| Formula | System | Method | Remark | Mean Cl-Ru ICOHP (added Cl bonded to 3 Ru, in an fcc hollow) [eV] | Mean Cl-Ru bond order ICOBI (added Cl bonded to 3 Ru, in an fcc hollow) |
|---|---|---|---|---|---|
| initially bare Ru(0001), after adsorbing 5.3 Cl per nm² | 0.76 nm² cell | r²SCAN+rVV10 | from a provisional projection | -1.81 | 0.26 |